Calculated properties

compound, space group, case, theory, remark, result
Ti-Mo-Al compound Ti2MoAl2, "Amm2, no. 38", -, AM05, -, DOS within ~0.2 eV of E_F 0.769 states/eV per atom
platinum telluride PtTe5, "Cmmm, no. 65", at a pressure of 1.5 GPa, rVV10, -, DOS within ~0.2 eV of E_F 0.358 states/eV per atom
Ta4NbN5, P-6m2, -, r²SCAN+SOC, -, DOS within ~0.2 eV of E_F 0.028 states/eV per atom
Pt4SiGe3, "Pmm2, no. 25", -, r²SCAN, -, DOS within ~0.2 eV of E_F 0.765 states/eV per atom
HfZr2C2N, "P-3m1, no. 164", using the Zr2NbC2N cell parameters, GGA-PBEsol, -, "DOS within ~0.2 eV of E_F 0.173 states/eV per atom; free-carrier plasma energy averaged over all directions 5.445 eV; bare in-plane plasma frequency ω_p,ab 5.786 eV; Drude plasma energy ħω_p along the c axis 4.689 eV; bulk resistivity × MFP, directional mean 14.74 10⁻¹⁶ Ω m²; bulk resistivity × MFP, basal plane 13.04 10⁻¹⁶ Ω m²"
Si2CGe, "Pmm2, no. 25", -, LDA, -, DOS within ~0.2 eV of E_F 0.200 states/eV per atom; average Fermi velocity 5.863 10⁵ m/s
copper germanium sulfide, "Imm2, no. 44", +2.4% axial strain in the [001] direction, optB88-vdW, -, DOS within ~0.2 eV of E_F 0.078 states/eV per atom
Ga5N4Sb, "Cm, no. 8", -, GGA-PBEsol, doubtful, DOS within ~0.2 eV of E_F 0.136 states/eV per atom